Computed values

1. SnS-type SnGeSeTe monolayer with an upper Ge–Te sublayer and a lower Sn–Se sublayer, in a form that is relaxed from a start with the two planes slid opposite ways, and the metals close together between the chalcogens, on the polar form's lattice: DFT-r2SCAN (remark: not checked against measurements) energy relative to the polar form 38.89 meV per 4-atom cell
2. an SnS-type monolayer of GeSe, at -1% biaxial strain, in a form that is relaxed from a start with the two planes slid opposite ways, and the metals close together between the chalcogens, on the polar form's lattice: DFT (LDA) (remark: not checked against measurements) energy relative to the polar form 130.91 meV per 4-atom cell
3. SnS-type Pb2SSe monolayer, PbS side up and PbSe side down, nonpolar reference, at the polar phase's lattice: DFT-r2SCAN (remark: not checked against measurements) energy relative to the polar form 8.16 meV per 4-atom cell
4. Janus monolayer of SnS-type PbSnS2 with the SnS half above and the PbS half below, nonpolar reference, at the polar phase's lattice: HSE06 on r2SCAN+rVV10 geometries (remark: not checked against measurements) energy relative to the polar form 35.42 meV per 4-atom cell
5. Janus monolayer of SnS-type SnSiSe2 with the SiSe half above and the SnSe half below, second-lowest form kept from a search in a 2×2 cell, on the polar form's lattice, space group P1: r2SCAN+rVV10 (remark: not checked against measurements; the gap closes away from the polar form, so it's sensitive to the k-mesh; only roughly relaxed, and may have returned to the polar or another known form) energy relative to the polar form -50.00 meV per 4-atom cell
6. 2D SiTe (monolayer, SnS prototype), with the polar displacement turned along the zigzag axis, on the polar form's lattice: DFT-PBEsol (remark: not checked against measurements; the gap closes away from the polar form, so it's sensitive to the k-mesh; the gap closes, so it's sensitive to the k-mesh) energy relative to the polar form 15.74 meV per 4-atom cell
7. an SnS-type monolayer of GeS, at -4% biaxial strain, in a form that is relaxed from a start with the two planes slid opposite ways, and the metals close together between the chalcogens, on the polar form's lattice: DFT-r2SCAN (remark: not checked against measurements; the gap closes away from the polar form, so it's sensitive to the k-mesh) energy relative to the polar form 106.95 meV per 4-atom cell
8. SnS-type PbGeSSe monolayer with an upper Ge–Se sublayer and a lower Pb–S sublayer, second-lowest form kept from a search in a 2×2 cell, on the polar form's lattice, space group Cmm2: r2SCAN+rVV10 (remark: not checked against measurements; only roughly relaxed, and may have returned to the polar or another known form) energy relative to the polar form 19.00 meV per 4-atom cell, magnitude of the electrostatic potential step across it 1.29 V, thickness between its outer atomic planes 2.74 Å
9. 2D SiS (monolayer, SnS prototype), with the polar displacement turned along the zigzag axis, on the polar form's lattice: DFT (LDA) (remark: not checked against measurements; the gap closes away from the polar form, so it's sensitive to the k-mesh; the gap closes, so it's sensitive to the k-mesh) energy relative to the polar form 852.22 meV per 4-atom cell
10. 2D GeTe (monolayer, SnS prototype), in a form that is relaxed from a start with the two planes slid opposite ways, and the metals close together between the chalcogens, on the polar form's lattice: DFT-PBEsol (remark: not checked against measurements; the gap closes, so it's sensitive to the k-mesh) energy relative to the polar form 138.41 meV per 4-atom cell
11. Janus monolayer of SnS-type SiGeSe2 with the SiSe half above and the GeSe half below, lowest form kept from a search in a 2×2 cell, on the polar form's lattice, space group P1: r2SCAN+rVV10 (remark: not checked against measurements; the gap closes away from the polar form, so it's sensitive to the k-mesh; only roughly relaxed, and may have returned to the polar or another known form) energy relative to the polar form -85.00 meV per 4-atom cell